DFT results

We ran DD-PBE0 on HSE06 geometries on substitutional Be neighboring substitutional N (Be_C–N_C) in cubic diamond (carbon) (charge 0, spin 1/2, about Cs symmetry, nucleus: C with 3 C at 1.49 to 1.51 Å and 1 Be at 1.77 Å, with the most spin) and found that its ¹³C Fermi contact term a is 77.8 MHz, its axial component b of the carbon-13 hyperfine tensor (A∥ = a + 2b) is 41.7 MHz and its N↑ − N↓ in the atom's Voronoi cell is 0.339 electrons.